Computed values

SrPd$_2$In in Pmma by r2SCAN → width of the hyperbolic frequency range 0.00 eV, mean imaginary part of the interband dielectric function from 800 to 2500 nm 29
Nb$_{12}$PtAu$_3$ in Pmmm by r2SCAN → width of the hyperbolic frequency range 0.00 eV, mean imaginary part of the interband dielectric function from 800 to 2500 nm 71
LaZr2Zn in P4mm by r2SCAN → width of the hyperbolic frequency range 0.00 eV, mean imaginary part of the interband dielectric function from 800 to 2500 nm 53
Ca$_3$Ni$_2$Ge$_3$ in Cmcm by r2SCAN → width of the hyperbolic frequency range 0.00 eV, mean imaginary part of the interband dielectric function from 800 to 2500 nm 21